r2SCAN predicts that Ga4Al3PAs6 (space group R3m, #160) (-3% strain applied along the [0001] axis) has a V/N of 22.0 A^3/atom. PBEsol predicts that Cu4SnPbTe6 (space group Cm) has a lowest Γ-point phonon frequency excluding acoustic modes (imaginary reported as negative) of 31.35 1/cm. r2SCAN predicts that intermetallic AuZn5 (space group P-62m, #189) (at 10 GPa) has a near-Fermi-level density of states (DOS, window half-width ≈ 0.2 eV) of 0.146 states/eV per atom. r2SCAN predicts that rocksalt strontium monosulfide (+1.6% strain applied along the [111] axis) has a strain energy of 1.476 meV per atom and a σ_uniaxial (tensile > 0) of 1.153 GPa.